{"compound": "amorphous In-Ga-Zn oxide (In:Ga:Zn = 5:1:3)", "system": "metal with a share of the trapped electrons at interstitial H (charge -1; with two electrons trapped on metals)", "method": "r2SCAN ΔSCF", "remark": "not checked against measurements; a learned potential made the glass; most sites may ionize in a larger cell; most sites include a lasting rearrangement of the glass; most sites are probably less stable than at charge +1", "scatter (1σ) of the core-level Zn 2p binding-energy shift (over 7 sites where that is Zn) [eV]": 0.10}